Compound, Symmetry, Case, Functional, Result
AgCuIn2Te4, I-4, "(110) surface, ending in CuInTe2 over Te and, on the other side, ending in Te over AgIn", r²SCAN+rVV10, surface energy averaged over both terminations 0.43 J/m2; mean direction-averaged surface stress (tensile positive) 0.4 N/m
SrIrIn6, Pmma, "(001) surface, ending in 2 In over In and, on the other side, ending in In over Sr", DFT-r2SCAN, surface energy averaged over both terminations 0.78 J/m2; mean direction-averaged surface stress (tensile positive) 0.8 N/m
tetragonal Hf3GeO8, I-42m, "(001) surface plane, terminated by 2 O, with HfGe beneath and, on the other side, terminated by 2 O, with 2 Hf beneath", DFT-r2SCAN, surface energy averaged over both terminations 1.38 J/m2; E − E_VBM of occupied surface states 0.37 eV; energy of the lowest unoccupied surface state below the CBM 0.42 eV; mean direction-averaged surface stress (tensile positive) 3.4 N/m
Sn3Ge, P-4m2, "(101) surface, ending in half a plane of Sn over SnGe and, on the other side, ending in half a plane of Sn over Sn and SnGe", DFT-r2SCAN, surface energy averaged over both terminations 0.77 J/m2; mean direction-averaged surface stress (tensile positive) 0.9 N/m
B19 TiPd, -, "(101) surface plane, terminated by a half layer of Pd, with Pd beneath and, on the other side, terminated by a half layer of Pd, with Ti beneath", DFT-r2SCAN, surface energy averaged over both terminations 2.00 J/m2; mean direction-averaged surface stress (tensile positive) 0.8 N/m
MgGa2V3O8, C2/m, "(100) surface, ending in MgVO4 over Ga and, on the other side, ending in Ga over V2O4", DFT-r2SCAN, surface energy averaged over both terminations 1.30 J/m2; mean direction-averaged surface stress (tensile positive) 1.1 N/m
tetragonal HfZrO4, I41md, "(211) surface plane, O-terminated, with Hf, O, O and Hf beneath and, on the other side, O-terminated, with Zr, O, O and Zr beneath", DFT-r2SCAN, surface energy averaged over both terminations 1.64 J/m2; energy of the lowest unoccupied surface state below the CBM 0.21 eV; mean direction-averaged surface stress (tensile positive) -0.4 N/m
A15 Nb3Si, Pm-3n, "(110) surface plane, Si-terminated, with Nb beneath and, on the other side, Nb-terminated, with Nb and Nb beneath", DFT-r2SCAN, surface energy averaged over both terminations 2.18 J/m2; mean direction-averaged surface stress (tensile positive) 2.1 N/m